Computed values

ScTa₃V₂Fe₁₂ (I4̄m2, #119) | DFT (r2SCAN) (remark: the magnetic order is undecided) | largest atomic moment: 2.42 μB | magnetisation: 1.28 T | size of the spin polarisation at Fermi level: 0.00 % | lead of parallel spins over the best other order: 3 meV per magnetic atom
YSi₂N₃ (C2/m, #12) | DFT (r2SCAN) | volume: 13.0 Å³ per atom
AgGa₄P₃Se₂ (P4̄m2, #115) | r2SCAN+rVV10 | volume: 21.8 Å³ per atom
Mg₁₀Mn₂V₃O₁₅ (Cm, #8) | r2SCAN+U | formation energy: -2.71 eV per atom
Co4Rh4IrBe3 (P4/mmm) | DFT (r2SCAN) | bulk modulus: 227 GPa
Mg₂Pd₂H (Cmce, #64) | DFT (r2SCAN) | shear modulus: 33 GPa | Young's modulus: 90 GPa
PtSeO₅ (P1̄, #2) | r2SCAN+rVV10 | calculated band gap: 0.66 eV
Hf₃P₄ (P4/nmm, #129) | r2SCAN+rVV10 | formation energy: -1.21 eV per atom
NbV₅C₃(010) surface (C2/m, #12) | DFT (r2SCAN) | work function: 3.45 eV
SrTiO₂ (I4/mmm, #139) | r2SCAN+U | largest atomic moment: 0.73 μB | magnetisation: 0.00 T | size of the spin polarisation at Fermi level: 0.00 %
MnO (Pa3̄, #205) | r2SCAN+U | largest atomic moment: 3.95 μB | magnetisation: 0.00 T | lead of parallel spins over the best other order: -199 meV per magnetic atom; vs experiment: MnO (Fm-3m): ordered moment 4.79 μB (for Mn)
MoCoSi (Imma) | DFT (r2SCAN) | volume: 12.0 Å³ per atom